| Compound | Symmetry | Case | Theory | Remark | Result | measured |
|---|---|---|---|---|---|---|
| Ba2SrRuS6 | I4/m, #87 | - | PBEsol | - | N(E) within ~0.2 eV of EF 0.530 states/eV per atom; electron spin polarization in an energy window around EF -26.57 %; largest single-site spin moment (m_max) 0.392 μ_B | - |
| Li2YScTe4 | Imma, #74 | - | r²SCAN | - | volume 27.5 Å^3/atom | - |
| NaYCo4O8 | F-43m, #216 | (001)-plane biaxial strain: -3% | r²SCAN | - | volume 10.3 Å^3/atom | - |
| TiMo2Co | Imm2, #44 | ↑↑↓↓ spin order | r²SCAN | - | magnetization M 0.00 Bohr magnetons per atom | - |
| SnSeO | P3_1, #144 | (0001)-plane biaxial strain: -0.5% | r²SCAN | - | a-axis lattice constant 6.139 Å; c-axis lattice parameter 6.943 Å; crystallographic density Dx 4.698 g cm⁻³; mean NN distance 2.146 Å; d_min(Sn–first shell) 1.961 Å; maximum first-shell Sn–neighbour separation r_max 1.978 Å | - |
| μ-Nb6Co7 | R-3m | -2% uniaxial strain along [0001] | PET-OMat-S (machine-learned potential) | - | volume 13.6 Å^3/atom | - |
| Ca2CoNi3 | C2/m | - | HSE06 | doubtful: the cell isn't fully relaxed | ΔEf -0.10 eV atom⁻¹ | - |
| Sr6N2BiAs | Fm-3m, #225 | - | PET-OMAD-S+D3(BJ) (machine-learned potential) | - | volume 25.5 Å^3/atom | - |
| Ta4Ir3 | P6/mmm, #191 | - | PBEsol | - | N(E) within ~0.2 eV of EF 0.714 states/eV per atom | - |
| Ba2Ga3Al4Ge | P-4m2, #115 | (001)-plane biaxial strain: +4.5% | PBEsol | doubtful | strain-induced change in total energy 26.14 meV/atom | - |
| Sr2SnCl8 | C2/m, #12 | - | r²SCAN | - | calculated band gap 2.59 eV | - |
| V3Co | Pm-3n | -3% uniaxial strain along [001], other dimensions held | r²SCAN | - | N(E) within ~0.2 eV of EF 0.644 states/eV per atom; strain-induced change in total energy 16.27 meV/atom; uniaxial normal stress (compression negative) -14.61 GPa | - |
| CoPdGeSi3 | R3m, #160 | - | r²SCAN | - | crystallographic density Dx 6.107 g cm⁻³; mean NN distance 2.325 Å; a-axis lattice constant 3.842 Å; c-axis lattice parameter 20.57 Å; Pd-site bond length averaged over the 8 nearest neighbours 2.541 Å | - |
| SnGe | C2/m, #12 | (001)-plane biaxial strain: +1.6% | GFN1-xTB (tight binding) | - | volume 28.6 Å^3/atom | - |
| TaNb3As2P2 | Cm, #8 | - | PET-MAD-S 1.6 (machine-learned potential) | - | volume 16.7 Å^3/atom | - |
| La2NiCuGe4 | Amm2, #38 | - | SevenNet-0 (machine-learned potential) | - | volume 20.0 Å^3/atom | - |
| Cd6S2SeTe3 | P3m1, #156 | (10-10)-plane biaxial strain: -2.4% | HSE06 | - | calculated band gap 0.84 eV | - |
| ZnGa2SnO6 | R3, #146 | uniaxial strain ε = +1% along [11-20] | PBEsol | - | directionally averaged hole effective mass (harmonic mean) 1.903 m_e; strain-induced change in total energy 0.690 meV/atom; uniaxial normal stress (compression negative) 2.255 GPa | - |
| PtS | F-43m, #216 | - | PET-OMat-S (machine-learned potential) | - | ΔEf 0.01 eV atom⁻¹ | PtS (cooperite, P42/mmc): formation enthalpy -81.6 kJ/mol |
| SnGe3 | R3m, #160 | - | PET-OMat-S (machine-learned potential) | - | volume 27.0 Å^3/atom | - |
| Cd2Pb2SeTe3 | Fmm2, #42 | - | r²SCAN | - | calculated lowest direct band-gap energy E_dir 0.997 eV | - |
| Sr3Ta2O8 | R-3m, #166 | uniaxial strain ε = -1% along [1-100] | r²SCAN | - | c-axis lattice parameter 20.18 Å; crystallographic density Dx 6.105 g cm⁻³; mean NN distance 1.993 Å; d_min(O–first shell) 1.839 Å; maximum first-shell O–neighbour separation r_max 1.859 Å; mean ε_trans 0.294 % | - |
| La2Ni4CoSi3 | P-4m2, #115 | - | r²SCAN | - | N(E) within ~0.2 eV of EF 0.729 states/eV per atom; electron spin polarization in an energy window around EF -15.35 %; largest single-site spin moment (m_max) 1.941 μ_B | - |
| Ag8In3Sn | R3m | +3% uniaxial strain along [0001] | TASK | doubtful | N(E) within ~0.4 eV of EF 0.321 states/eV per atom | - |
| Pd3Bi | I4/mmm, #139 | - | PBEsol | - | ΔEf -0.24 eV atom⁻¹ | - |
| HfNi4S4 | I-42m | - | r²SCAN+rVV10 | - | N(E) within ~0.2 eV of EF 0.813 states/eV per atom | - |
| B4PNSb2 | Pmm2, #25 | - | TM | doubtful: it includes the strain energy of another functional's geometry | ΔEf 0.42 eV atom⁻¹ | - |
| HfZr2S2Te4 | Cm, #8 | (001)-plane biaxial strain: -2.4% | r²SCAN+D3(BJ) | - | volume 27.5 Å^3/atom | - |
| Cu2SiSe3 | Cc, #9 | (010)-plane biaxial strain: +2.25%, cell clamped out of plane | B3LYP | - | calculated lowest direct band-gap energy E_dir 1.533 eV | - |
| MgIn2CdCl6 | R3, #146 | - | PET-OMAD-S (machine-learned potential) | - | ΔEf -1.19 eV atom⁻¹ | - |
| Mg2KAlTe4 | I-42m, #121 | - | PBEsol | doubtful: it relaxed to a cell whose proportions differ from the given one's by over 8% | directionally averaged hole effective mass (harmonic mean) 0.524 m_e | - |
| BaIrCu2 | R-3m, #166 | - | r²SCAN+rVV10 | - | N(E) within ~0.2 eV of EF 0.501 states/eV per atom; average Fermi velocity 4.448 10⁵ m/s | - |